{"compound": "Zr3Si2", "space_group": "P4/mbm", "experiment": "formation enthalpy = -385 kJ/mol, or -0.798 eV/atom (298 K)", "method": "r²SCAN+rVV10", "E_f [eV per atom]": -0.95}
{"compound": "perovskite calcium titanate", "space_group": "Pnma, orthorhombic", "experiment": "smallest direct gap = 3.5 eV (orthorhombic perovskite, Gamma-Gamma, approximate), density = 4.03 g/cm³ (perovskite, 293 K)", "method": "HSE06+D3", "theoretical smallest direct gap [eV]": 4.01, "ρ [g/cc]": 4.18, "ΔE vs. competing phases [meV/atom]": -43}
{"compound": "monoclinic PrAsO3", "space_group": "P21/m, monoclinic", "method": "DD-r²SCANH", "remark": "4f levels left out", "DD-r²SCANH Eg(min. direct) − Eg(fundamental) [eV]": 0.00}
{"compound": "Y3In2Ga3O12", "space_group": "Ia-3d", "experiment": "Y3In2Ga3O12 (Ia-3d): band gap = 4.96 eV (powder, Cr3+-doped phosphor host)", "method": "hybrid DFT (HSE06)", "theoretical smallest direct gap [eV]": 4.57, "theoretical band gap with SOC [eV]": 4.57, "ρ [g/cc]": 5.99, "ΔE vs. competing phases [meV/atom]": -9}
{"compound": "MgZnNiMnTi4O12", "space_group": "P1", "method": "r²SCAN+U", "E_f [eV per atom]": -2.81}
{"compound": "trigonal Ti3NbAl2 (02-21) surface", "space_group": "P-3m1, trigonal", "method": "DFT (r2SCAN)", "E_surf [J m⁻²]": 2.33}
{"compound": "orthorhombic NaSi2N3 (010) surface", "space_group": "Cmc21, orthorhombic", "method": "DFT (r2SCAN)", "E_surf [J m⁻²]": 1.86}
{"compound": "orthorhombic AgTiO(PO4) (silver titanyl phosphate)", "space_group": "Pna21, orthorhombic", "system": "(201) surface", "method": "DFT (r2SCAN)", "remark": "may be polar", "E_surf [J m⁻²]": 0.73}
{"compound": "ZrOTe", "space_group": "P4/nmm", "method": "DFT (r2SCAN)", "E_f [eV per atom]": -2.38}
{"compound": "AuI", "space_group": "P42/ncm", "experiment": "formation enthalpy = 0.2 kcal/mol (298 K)", "method": "r²SCAN+rVV10", "E_f [eV per atom]": -0.03}
{"compound": "monoclinic K2Ni(NO3)4", "space_group": "Cc, monoclinic", "method": "r²SCAN+rVV10", "remark": "the magnetic order is undecided", "maximum on-site magnetic moment [μB]": 1.65, "μ_0M_s [T]": 0.00, "min(E_non-FM) − EFM [meV per magnetic atom]": 0.0}
{"compound": "cubic Sr6PbO8", "space_group": "Fm-3m, cubic", "method": "DFT (r2SCAN)", "atomic volume [Å³/atom]": 17.7}